Computed values

Crystal  System  Method  Net spin on the atom (in its Voronoi cell) [electrons]
diamond cubic Si  Ga–C defect pair (Ga_{Si}–C_{i}), charge 0, spin 1/2, about C2v symmetry, nucleus: Si with 1 Ga at 2.32 Å and 3 Si at 2.33 to 2.34 Å, 3.51 Å from the atom with the most spin, mean of 2 alike  r2SCAN on HSE06 geometries  0.035